ScCdInO4 (space group No. 160), Zr substituting for In, 1-in-4 replacement
functional: DFT-LDA
unit cell dimension a: 3.421 angstrom
cell length c: 27.40 angstrom
average distance from the dopant site to its 6 nearest neighbors: 2.161 angstrom
lattice volume change on a per-atom basis: 0.166 %

MgAg (space group No. 156)
functional: DFT (PBEsol)
unit cell dimension a: 3.014 angstrom
cell length c: 28.09 angstrom

TaMoS3Te (space group No. 156), P substituting for S (site 3 of 3), 1-in-12 replacement
functional: r2SCAN+D3(BJ)
unit cell dimension a: 3.345 angstrom
cell length c: 12.55 angstrom
average distance from the dopant site to its 3 nearest neighbors: 2.457 angstrom
lattice volume change on a per-atom basis: -0.088 %

Ru5Rh (space group No. 25), Pt substituting for Ru (site 4 of 7), with 5% platinum
functional: DFT (PBE)
unit cell dimension a: 2.727 angstrom
b-axis length: 12.91 angstrom
cell length c: 4.728 angstrom
average distance from the dopant site to its 12 nearest neighbors: 2.713 angstrom
lattice volume change on a per-atom basis: 0.541 %

LiAlPI (space group No. 160), Zn substituting for Li, with 14.3% zinc
functional: DFT-LDA
unit cell dimension a: 4.192 angstrom
cell length c: 19.67 angstrom
average distance from the dopant site to its 3 nearest neighbors: 2.319 angstrom
lattice volume change on a per-atom basis: 1.063 %

SnSi5Ge6 (space group No. 157), Sb substituting for Ge (site 3 of 3), 1-in-18 replacement
functional: DFT (PBE)
unit cell dimension a: 7.008 angstrom
cell length c: 6.603 angstrom
average distance from the dopant site to its 4 nearest neighbors: 2.688 angstrom
lattice volume change on a per-atom basis: 1.624 %

Hf4ZrSe10 (space group No. 12)
functional: r2SCAN+D3(BJ)
unit cell dimension a: 6.498 angstrom
b-axis length: 18.76 angstrom
cell length c: 6.193 angstrom
mass per unit volume: 7.016 g cm⁻³
nearest-neighbor distance averaged over all atoms: 2.663 angstrom
angle β between the conventional lattice vectors a and c: 90.00 deg

MgZnO2 (space group No. 8)
functional: DFT (PBE)
unit cell dimension a: 21.65 angstrom
b-axis length: 3.302 angstrom
cell length c: 5.695 angstrom
angle β between the conventional lattice vectors a and c: 105.1 deg